First-principles data

Q: What does DFT-r2SCAN give for Sr2Ga2Al [C2/m]?
A: The mean imaginary dielectric constant ε₂ due to interband transitions at wavelengths of 800 to 2500 nm is 22.

Q: What does DFT-r2SCAN give for La3Ni2Sn3 [Cmcm]?
A: The mean imaginary dielectric constant ε₂ due to interband transitions at wavelengths of 800 to 2500 nm is 26.

Task: estimate the DFT-r2SCAN result for Ti2Pd8Zn [C2/m].
Answer: mean imaginary dielectric constant ε₂ due to interband transitions at wavelengths of 800 to 2500 nm 47

Task: estimate the DFT-r2SCAN result for CoRhPt2 [Cmmm].
Answer: mean imaginary dielectric constant ε₂ due to interband transitions at wavelengths of 800 to 2500 nm 57

Task: estimate the DFT-r2SCAN result for Mo4N3 [Imm2].
Answer: mean imaginary dielectric constant ε₂ due to interband transitions at wavelengths of 800 to 2500 nm 41

Q: What does DFT-r2SCAN give for ZrRu5Ga4 [P4/mmm]?
A: The mean imaginary dielectric constant ε₂ due to interband transitions at wavelengths of 800 to 2500 nm is 18.

Task: estimate the DFT-r2SCAN result for Ba2AuZn4Ge3 [P-4m2].
Answer: mean imaginary dielectric constant ε₂ due to interband transitions at wavelengths of 800 to 2500 nm 26

Task: estimate the DFT-r2SCAN result for Co2Pt [Immm].
Answer: mean imaginary dielectric constant ε₂ due to interband transitions at wavelengths of 800 to 2500 nm 48

Task: estimate the DFT-r2SCAN result for BaZnAlGe2 [I-4m2].
Answer: mean imaginary dielectric constant ε₂ due to interband transitions at wavelengths of 800 to 2500 nm 15

Q: What does DFT-r2SCAN give for TiRh5In4 [P4/mmm]?
A: The mean imaginary dielectric constant ε₂ due to interband transitions at wavelengths of 800 to 2500 nm is 33.

Task: estimate the DFT-r2SCAN result for ScRuSn [I4/mmm].
Answer: mean imaginary dielectric constant ε₂ due to interband transitions at wavelengths of 800 to 2500 nm 16

Q: What does DFT-r2SCAN give for La2MgPt2 [P4/mbm]?
A: The mean imaginary dielectric constant ε₂ due to interband transitions at wavelengths of 800 to 2500 nm is 34.

Task: estimate the DFT-r2SCAN result for Hf4GaSb [P4/mcc].
Answer: mean imaginary dielectric constant ε₂ due to interband transitions at wavelengths of 800 to 2500 nm 27

Q: What does DFT-r2SCAN give for Hf3Ti3GaSb2 [P-62m]?
A: The mean imaginary dielectric constant ε₂ due to interband transitions at wavelengths of 800 to 2500 nm is 39.

Task: estimate the DFT-r2SCAN result for Hf4Ag3Au [P4mm].
Answer: mean imaginary dielectric constant ε₂ due to interband transitions at wavelengths of 800 to 2500 nm 14

Q: What does DFT-r2SCAN give for ScNb2C2 [C2/c]?
A: The mean imaginary dielectric constant ε₂ due to interband transitions at wavelengths of 800 to 2500 nm is 37.

Task: estimate the DFT-r2SCAN result for TiNi4Ge [C2/m].
Answer: mean imaginary dielectric constant ε₂ due to interband transitions at wavelengths of 800 to 2500 nm 37

Q: What does DFT-r2SCAN give for Ca2PtZn4Ge3 [P-4m2]?
A: The mean imaginary dielectric constant ε₂ due to interband transitions at wavelengths of 800 to 2500 nm is 23.

Q: What does r2SCAN+rVV10 give for SrLaPd2Sb2 [P-3m1]?
A: The mean imaginary dielectric constant ε₂ due to interband transitions at wavelengths of 800 to 2500 nm is 14.

Q: What does DFT-r2SCAN give for Zr3Pd3In2Al [Amm2]?
A: The mean imaginary dielectric constant ε₂ due to interband transitions at wavelengths of 800 to 2500 nm is 30.

Task: estimate the r2SCAN+rVV10 result for Ca4Bi2Sb [I-42d].
Answer: mean imaginary dielectric constant ε₂ due to interband transitions at wavelengths of 800 to 2500 nm 12

Task: estimate the DFT-r2SCAN result for La4RhIr2 [C2/m].
Answer: mean imaginary dielectric constant ε₂ due to interband transitions at wavelengths of 800 to 2500 nm 22

Q: What does DFT-r2SCAN give for NbCuSn [Pnma]?
A: The mean imaginary dielectric constant ε₂ due to interband transitions at wavelengths of 800 to 2500 nm is 36.

Task: estimate the DFT-r2SCAN result for YRh3Si2 [P6/mmm].
Answer: mean imaginary dielectric constant ε₂ due to interband transitions at wavelengths of 800 to 2500 nm 30